Q: What does r²SCAN give for PdZrO$_{3}$ [C2, #5]?
A: The mean atomic volume is 12 Å³ per atom.

Task: estimate the r²SCAN result for Ba3MoOSe4 [Pnma].
Answer: max. atomic moment 0.68 μ_B, μ_0M_s 0.00 T and energy gain of the FM state over the most stable alternative spin configuration -9 meV per magnetic atom

Q: What does r2SCAN+rVV10 give for AuSnO(BO3) [Pnma]?
A: The magnetization M is 0.0 μB/atom.

Task: estimate the r2SCAN+rVV10 result for MgAl$_{2}$TeSe$_{3}$ [P1, #1].
Answer: compression modulus 38 GPa

Task: estimate the r2SCAN+U+rVV10 result for AgMnSbO4F2 [P-1].
Answer: density 6.26 g cm⁻³, energy above the convex hull of competing phases 1 meV per atom and total DOS at the Fermi energy 0.10 per eV per atom

Q: What does r2SCAN+rVV10 give for In$_{2}$VAsSe$_{6}$ [P2/c, #13]?
A: The density is 5.40 g cm⁻³, the energy above the convex hull of competing phases is 101 meV per atom, the energy of cohesion is 3.47 eV per atom and the total DOS at the Fermi energy is 0.52 per eV per atom.

Q: What does r²SCAN give for VSi [P2$_{1}$3, #198]?
A: The mean atomic volume is 13 Å³ per atom.

Q: What does r²SCAN give for In2AlN2 [P21] (no spin)?
A: The density is 5.83 g cm⁻³, the energy of cohesion is 4.24 eV per atom and the total DOS at the Fermi energy is 0.085 per eV per atom.

Task: estimate the GGA-PBEsol result for a (0001)-oriented AcCoNi$_{2}$ surface [R-3m, #166].
Answer: γ$_{surf}$ 1.3 J m⁻²

Task: estimate the HSE result for BaV$_{3}$O$_{8}$ [P2$_{1}$/m, #11].
Answer: calculated direct band gap 3.21 eV, density 4.25 g cm⁻³ and energy above the convex hull of competing phases -5 meV per atom

Q: What does r²SCAN give for Ti$_{3}$CrFe$_{2}$N [Fd-3m, #227]?
A: The enthalpy of formation is -0.6 eV per atom.

Q: What does r²SCAN give for V$_{2}$Ni [Cmmm, #65]?
A: The max. atomic moment is 0.61 μ_B, the μ_0M_s is 0.00 T, the absolute DOS spin polarization at E$_{F}$ is 0.00 % and the energy gain of the FM state over the most stable alternative spin configuration is -12.8 meV per magnetic atom.